Computed values

1. wurtzite AlN, complex formed by an Y atom occupying an Al lattice site and a N vacancy, charge -1, spin 1, about Cs symmetry, nucleus: Al with 4 N at 1.86 to 1.90 Å, 5.32 Å from the atom with the most spin, mean of 2 alike: PBEsol on HSE06 geometries (remark: the ground state is unsure; the isotropic part lacks core polarization) ²⁷Al isotropic hyperfine coupling constant 17.1 MHz, b(²⁷Al) = (A_∥ − A_iso)/2 1.03 MHz
2. α-Al2O3 (R-3c), C on O's site next to Ga on Al's site, charge 0, spin 1, about C1 symmetry, nucleus: Al with 5 O at 1.83 to 2.06 Å and 1 C at 2.08 Å, 2.08 Å from the atom with the most spin: PBEsol on HSE06 geometries (remark: the isotropic part lacks core polarization) ²⁷Al isotropic hyperfine coupling constant 35.7 MHz, b(²⁷Al) = (A_∥ − A_iso)/2 5.68 MHz